DFT results

* indium zinc oxide (amorphous, 5 In per 1 Zn), O atom (bonded to 3 In and 1 Zn; 3.59 Å from the defect) at interstitial H (charge +1; as a hydroxyl; nearest metals In at 2.4 Å, In at 2.5 Å, In at 2.6 Å, In at 2.8 Å and In at 3.3 Å): r²SCAN (remark: not checked against measurements; a learned potential made the glass; without the cell's charged background, about 0.2 eV higher per unit of positive charge; with the core hole its sign may differ) ΔE$_{B}$(O 1s, initial state) with respect to the pristine-film O average 0.13 eV, O 1s binding energy shift in the initial-state approximation, relative to the same atom without the defect 0.09 eV
* indium zinc oxide (amorphous, 1 In per 1 Zn), O atom (bonded to 4 In; 3.84 Å from the defect) at an O vacancy holding one H (charge +1; as H on metal; the missing O was bonded to 4 In; nearest metals In at 2.1 Å, In at 2.2 Å, In at 2.8 Å, Zn at 3.2 Å and In at 3.2 Å): r²SCAN (remark: not checked against measurements; a learned potential made the glass; includes a lasting rearrangement of the glass; without the cell's charged background, about 0.2 eV higher per unit of positive charge; with the core hole its sign may differ) ΔE$_{B}$(O 1s, initial state) with respect to the pristine-film O average -0.36 eV, O 1s binding energy shift in the initial-state approximation, relative to the same atom without the defect -0.11 eV
* reduced-density amorphous InGaZnO$_{4}$ (ρ = 5.24 g cm⁻³), O atom (bonded to 1 In, 1 Ga and 1 Zn; 3.56 Å from the defect) at an O vacancy (charge 0; the missing O was bonded to 1 Ga and 3 Zn; nearest metals Ga at 1.6 Å, Zn at 1.7 Å, Zn at 2.5 Å, Zn at 2.6 Å and Zn at 3.7 Å): r²SCAN (remark: not checked against measurements; a learned potential made the glass; with the core hole its sign may differ) ΔE$_{B}$(O 1s, initial state) with respect to the pristine-film O average -0.19 eV, O 1s binding energy shift in the initial-state approximation, relative to the same atom without the defect 0.18 eV
* amorphous oxide with a metal composition of In:Ga:Zn = 2:1:1, O atom (bonded to 1 In, 1 Ga and 1 Zn; 2.82 Å from the defect) at interstitial H (charge +1; as a hydroxyl; nearest metals Zn at 2.2 Å, Ga at 2.4 Å, Zn at 2.4 Å, In at 2.6 Å and In at 2.8 Å): r²SCAN (remark: not checked against measurements; a learned potential made the glass; without the cell's charged background, about 0.2 eV higher per unit of positive charge; with the core hole its sign may differ) ΔE$_{B}$(O 1s, initial state) with respect to the pristine-film O average -0.58 eV, O 1s binding energy shift in the initial-state approximation, relative to the same atom without the defect 0.04 eV
* amorphous In-Ga-Zn oxide (In:Ga:Zn = 4:1:1), O atom (bonded to 3 In and 1 Zn; 2.44 Å from the defect) at interstitial H (charge -1; as a hydroxyl; nearest metals In at 2.3 Å, Zn at 2.4 Å, In at 2.5 Å, Zn at 2.5 Å and In at 2.7 Å): r²SCAN (remark: not checked against measurements; a learned potential made the glass; it may ionize in a larger cell; metals trap two of the electrons, and in HSE06 such forms are almost never as stable as charge +1; without the cell's charged background, about 0.2 eV higher per unit of positive charge; with the core hole its sign may differ) ΔE$_{B}$(O 1s, initial state) with respect to the pristine-film O average 0.20 eV, O 1s binding energy shift in the initial-state approximation, relative to the same atom without the defect 0.14 eV
* amorphous In-Ga-Zn oxide (In:Ga:Zn = 2:1:2), O atom (bonded to 1 In, 1 Ga and 2 Zn; 2.79 Å from the defect) at interstitial H (charge -1; as H on metal; nearest metals Zn at 1.5 Å, Zn at 1.9 Å, Zn at 2.3 Å, In at 2.7 Å and Zn at 3.3 Å): r²SCAN (remark: not checked against measurements; a learned potential made the glass; usually not the lowest form at this charge; includes a lasting rearrangement of the glass; without the cell's charged background, about 0.2 eV higher per unit of positive charge; with the core hole its sign may differ) ΔE$_{B}$(O 1s, initial state) with respect to the pristine-film O average 0.18 eV, O 1s binding energy shift in the initial-state approximation, relative to the same atom without the defect -0.18 eV
* amorphous Ga2O3, O atom (bonded to 4 Ga; 2.58 Å from the defect) at interstitial H (charge -1; as H on metal; nearest metals Ga at 1.5 Å, Ga at 1.9 Å, Ga at 2.9 Å, Ga at 3.2 Å and Ga at 3.3 Å): r²SCAN (remark: not checked against measurements; a learned potential made the glass; usually not the lowest form at this charge; without the cell's charged background, about 0.2 eV higher per unit of positive charge; with the core hole its sign may differ) ΔE$_{B}$(O 1s, initial state) with respect to the pristine-film O average 0.52 eV, O 1s binding energy shift in the initial-state approximation, relative to the same atom without the defect -0.14 eV
* indium zinc oxide (amorphous, 1 In per 3 Zn), O atom (neighbours Zn at 1.94 Å (which has 4 O), Zn at 1.96 Å (3 O), Zn at 2.16 Å (5 O), In at 2.27 Å (6 O); 2.52 Å from the defect) at an O vacancy (charge +2; the missing O was bonded to 1 In and 3 Zn; nearest metals Zn at 2.1 Å, In at 2.2 Å, Zn at 2.3 Å, Zn at 2.4 Å and In at 3.4 Å): r²SCAN (remark: not checked against measurements; a learned potential made the glass; includes a lasting rearrangement of the glass; without the cell's charged background, about 0.2 eV higher per unit of positive charge; with the core hole its sign may differ) ΔE$_{B}$(O 1s, initial state) with respect to the pristine-film O average 0.18 eV, O 1s binding energy shift in the initial-state approximation, relative to the same atom without the defect 0.71 eV
* amorphous oxide with a metal composition of In:Ga:Zn = 4:2:3, O atom (bonded to 1 In and 2 Ga; 3.25 Å from the defect) at interstitial H (charge -1; as a hydroxyl; nearest metals Zn at 2.5 Å, In at 2.7 Å, In at 2.7 Å, In at 2.9 Å and Ga at 3.1 Å): r²SCAN (remark: not checked against measurements; a learned potential made the glass; it may ionize in a larger cell; metals trap two of the electrons, and in HSE06 such forms are almost never as stable as charge +1; without the cell's charged background, about 0.2 eV higher per unit of positive charge; with the core hole its sign may differ) ΔE$_{B}$(O 1s, initial state) with respect to the pristine-film O average 0.48 eV, O 1s binding energy shift in the initial-state approximation, relative to the same atom without the defect 0.25 eV
* amorphous oxide with a metal composition of In:Ga:Zn = 3:1:1, O atom (bonded to 2 In and 1 Zn; 3.06 Å from the defect) at interstitial H (charge -1; as a hydroxyl; nearest metals In at 2.7 Å, In at 2.8 Å, In at 2.9 Å, In at 3.0 Å and Zn at 3.1 Å): r²SCAN (remark: not checked against measurements; a learned potential made the glass; metals trap two of the electrons, and in HSE06 such forms are almost never as stable as charge +1; includes a lasting rearrangement of the glass; without the cell's charged background, about 0.2 eV higher per unit of positive charge; with the core hole its sign may differ) ΔE$_{B}$(O 1s, initial state) with respect to the pristine-film O average -0.75 eV, O 1s binding energy shift in the initial-state approximation, relative to the same atom without the defect -0.38 eV
* a-In$_{2}$O$_{3}$, O atom (bonded to 3 In; 3.34 Å from the defect) at an O vacancy (charge +2; the missing O was bonded to 3 In; nearest metals In at 2.1 Å, In at 2.5 Å, In at 3.3 Å, In at 3.4 Å and In at 3.5 Å): r²SCAN (remark: not checked against measurements; a learned potential made the glass; includes a lasting rearrangement of the glass; without the cell's charged background, about 0.2 eV higher per unit of positive charge; with the core hole its sign may differ) ΔE$_{B}$(O 1s, initial state) with respect to the pristine-film O average 0.01 eV, O 1s binding energy shift in the initial-state approximation, relative to the same atom without the defect 0.56 eV
* amorphous oxide with a metal composition of In:Ga:Zn = 3:2:1, O atom (bonded to 1 In, 1 Ga and 1 Zn; 2.91 Å from the defect) at an O vacancy (charge +2; the missing O was bonded to 2 In and 1 Zn; nearest metals In at 2.3 Å, In at 2.6 Å, Zn at 2.8 Å, Ga at 2.9 Å and Ga at 3.4 Å): r²SCAN (remark: not checked against measurements; a learned potential made the glass; without the cell's charged background, about 0.2 eV higher per unit of positive charge; with the core hole its sign may differ) ΔE$_{B}$(O 1s, initial state) with respect to the pristine-film O average -0.19 eV, O 1s binding energy shift in the initial-state approximation, relative to the same atom without the defect 0.54 eV
* amorphous In-Ga-Zn oxide (In:Ga:Zn = 1:1:2), O atom (bonded to 1 In and 2 Ga; 2.79 Å from the defect) at an O vacancy (charge 0; the missing O was bonded to 1 In, 1 Ga and 2 Zn; nearest metals Ga at 1.7 Å, Zn at 1.7 Å, In at 1.8 Å, Zn at 2.3 Å and In at 3.4 Å): r²SCAN (remark: not checked against measurements; a learned potential made the glass; with the core hole its sign may differ) ΔE$_{B}$(O 1s, initial state) with respect to the pristine-film O average 0.41 eV, O 1s binding energy shift in the initial-state approximation, relative to the same atom without the defect 0.07 eV
* amorphous oxide with a metal composition of In:Ga:Zn = 1:4:1, O atom (bonded to 2 In, 1 Ga and 1 Zn; 3.58 Å from the defect) at an O vacancy holding one H (charge +1; as H on metal; the missing O was bonded to 1 In and 2 Ga; nearest metals Ga at 1.7 Å, Ga at 1.9 Å, In at 2.2 Å, Ga at 3.4 Å and In at 3.4 Å): r²SCAN (remark: not checked against measurements; a learned potential made the glass; without the cell's charged background, about 0.2 eV higher per unit of positive charge; with the core hole its sign may differ) ΔE$_{B}$(O 1s, initial state) with respect to the pristine-film O average 0.16 eV, O 1s binding energy shift in the initial-state approximation, relative to the same atom without the defect -0.08 eV
* amorphous oxide with a metal composition of In:Ga:Zn = 10:1:1, interstitial H (charge +1): r²SCAN (remark: not checked against measurements; a learned potential made the glass; without the cell's charged background, about 0.2 eV higher per unit of positive charge; with the core hole its sign may differ; some sites aren't minima in HSE06; some sites include a lasting rearrangement of the glass) mean of 15 per-site averages of the initial-state O 1s XPS binding energy shift for non-hydroxyl oxygen within 4 Å of the defect, with respect to the same atoms in its absence 0.10 eV, ΔBE(O 1s) (initial state, with defect minus without for the same atoms, mean over non-OH O at r ≤ 4 Å from the defect, min over 15 sites) -0.05 eV, initial-state O 1s binding energy shift (averaged over non-hydroxyl O within 4 Å of the defect, relative to the same atoms in the defect-free structure, maximum of 15 sites) 0.19 eV
* amorphous oxide with a metal composition of In:Ga:Zn = 5:1:3, O atom (bonded to 3 In and 1 Zn; 3.24 Å from the defect) at an O vacancy holding one H (charge +1; as H on metal; the missing O was bonded to 3 In and 1 Zn; nearest metals Zn at 1.8 Å, In at 2.2 Å, In at 2.3 Å, In at 2.5 Å and In at 3.6 Å): r²SCAN (remark: not checked against measurements; a learned potential made the glass; without the cell's charged background, about 0.2 eV higher per unit of positive charge; with the core hole its sign may differ) ΔE$_{B}$(O 1s, initial state) with respect to the pristine-film O average 0.03 eV, O 1s binding energy shift in the initial-state approximation, relative to the same atom without the defect 0.06 eV
* amorphous oxide with a metal composition of In:Ga:Zn = 2:3:1, O atom (bonded to 3 Ga; 3.90 Å from the defect) at an O vacancy (charge +2; the missing O was bonded to 1 In and 2 Ga; nearest metals In at 2.2 Å, Ga at 2.2 Å, Ga at 2.3 Å, In at 3.4 Å and Zn at 3.4 Å): r²SCAN (remark: not checked against measurements; a learned potential made the glass; without the cell's charged background, about 0.2 eV higher per unit of positive charge; with the core hole its sign may differ) ΔE$_{B}$(O 1s, initial state) with respect to the pristine-film O average -0.04 eV, O 1s binding energy shift in the initial-state approximation, relative to the same atom without the defect 0.80 eV
* amorphous oxide with a metal composition of In:Ga:Zn = 2:2:1, O atom (bonded to 3 In; 2.97 Å from the defect) at interstitial H (charge -1; as a hydroxyl; nearest metals Zn at 2.5 Å, In at 2.7 Å, In at 2.8 Å, Ga at 2.9 Å and Zn at 2.9 Å): r²SCAN (remark: not checked against measurements; a learned potential made the glass; it may ionize in a larger cell; metals trap two of the electrons, and in HSE06 such forms are almost never as stable as charge +1; includes a lasting rearrangement of the glass; without the cell's charged background, about 0.2 eV higher per unit of positive charge; with the core hole its sign may differ) ΔE$_{B}$(O 1s, initial state) with respect to the pristine-film O average 0.08 eV, O 1s binding energy shift in the initial-state approximation, relative to the same atom without the defect 0.23 eV
* amorphous oxide with a metal composition of In:Ga:Zn = 5:1:6, O atom (of a hydroxyl; neighbours Zn at 1.99 Å (which has 4 O), In at 2.28 Å (6 O), In at 2.38 Å (4 O); H at 0.975 Å; 0.97 Å from the defect) at interstitial H (charge -1; as a hydroxyl; nearest metals Zn at 2.4 Å, In at 2.6 Å, In at 2.8 Å, In at 2.9 Å and In at 3.1 Å): r²SCAN (remark: not checked against measurements; a learned potential made the glass; metals trap two of the electrons, and in HSE06 such forms are almost never as stable as charge +1; includes a lasting rearrangement of the glass; without the cell's charged background, about 0.2 eV higher per unit of positive charge; with the core hole its sign may differ) ΔE$_{B}$(O 1s, initial state) with respect to the pristine-film O average 0.85 eV, O 1s binding energy shift in the initial-state approximation, relative to the same atom without the defect 0.98 eV
* amorphous oxide with a metal composition of In:Ga:Zn = 1:3:6, O atom (bonded to 1 Ga and 3 Zn; to 1 Ga and 2 Zn without the defect; 3.49 Å from the defect) at interstitial H (charge +1; as a hydroxyl; nearest metals Zn at 2.4 Å, Ga at 2.4 Å, Ga at 2.5 Å, Ga at 2.5 Å and Zn at 2.6 Å): r²SCAN (remark: not checked against measurements; a learned potential made the glass; includes a lasting rearrangement of the glass; without the cell's charged background, about 0.2 eV higher per unit of positive charge; with the core hole its sign may differ) ΔE$_{B}$(O 1s, initial state) with respect to the pristine-film O average -0.65 eV, O 1s binding energy shift in the initial-state approximation, relative to the same atom without the defect -0.29 eV
* amorphous oxide with a metal composition of In:Ga:Zn = 2:1:3, O atom (bonded to 3 Zn; 3.31 Å from the defect) at an O vacancy holding one H (charge -1; as H on metal; the missing O was bonded to 1 In, 2 Ga and 1 Zn; nearest metals Ga at 1.3 Å, In at 1.7 Å, Zn at 2.7 Å, Ga at 3.1 Å and Zn at 3.3 Å): r²SCAN (remark: not checked against measurements; a learned potential made the glass; metals trap two of the electrons, and in HSE06 such forms are almost never as stable as charge +1; without the cell's charged background, about 0.2 eV higher per unit of positive charge; with the core hole its sign may differ) ΔE$_{B}$(O 1s, initial state) with respect to the pristine-film O average -0.39 eV, O 1s binding energy shift in the initial-state approximation, relative to the same atom without the defect -0.23 eV
* indium gallium oxide (amorphous, 1 In per 2 Ga), O atom (bonded to 1 In and 2 Ga; 3.88 Å from the defect) at interstitial H (charge +1; as a hydroxyl; nearest metals Ga at 2.5 Å, Ga at 2.6 Å, In at 2.7 Å, Ga at 2.7 Å and In at 2.9 Å): r²SCAN (remark: not checked against measurements; a learned potential made the glass; includes a lasting rearrangement of the glass; without the cell's charged background, about 0.2 eV higher per unit of positive charge; with the core hole its sign may differ) ΔE$_{B}$(O 1s, initial state) with respect to the pristine-film O average 0.32 eV, O 1s binding energy shift in the initial-state approximation, relative to the same atom without the defect 0.12 eV
* indium gallium oxide (amorphous, 3 In per 1 Ga), O atom (bonded to 2 In and 2 Ga; to 1 In and 2 Ga without the defect; 3.51 Å from the defect) at an O vacancy holding one H (charge +1; as H on metal; the missing O was bonded to 1 In and 2 Ga; nearest metals Ga at 1.8 Å, Ga at 2.2 Å, In at 2.3 Å, In at 3.2 Å and Ga at 3.2 Å): r²SCAN (remark: not checked against measurements; a learned potential made the glass; without the cell's charged background, about 0.2 eV higher per unit of positive charge; with the core hole its sign may differ) ΔE$_{B}$(O 1s, initial state) with respect to the pristine-film O average 0.57 eV, O 1s binding energy shift in the initial-state approximation, relative to the same atom without the defect 0.15 eV
* amorphous In-Ga-Zn oxide (In:Ga:Zn = 1:3:2), O atom (bonded to 2 Ga and 1 Zn; 2.62 Å from the defect) at an O vacancy holding one H (charge -1; as H on metal; the missing O was bonded to 2 Ga and 1 Zn; nearest metals Zn at 1.2 Å, Ga at 1.8 Å, Ga at 2.2 Å, Zn at 3.1 Å and Zn at 3.6 Å): r²SCAN (remark: not checked against measurements; a learned potential made the glass; metals trap two of the electrons, and in HSE06 such forms are almost never as stable as charge +1; includes a lasting rearrangement of the glass; without the cell's charged background, about 0.2 eV higher per unit of positive charge; with the core hole its sign may differ) ΔE$_{B}$(O 1s, initial state) with respect to the pristine-film O average -0.06 eV, O 1s binding energy shift in the initial-state approximation, relative to the same atom without the defect 0.17 eV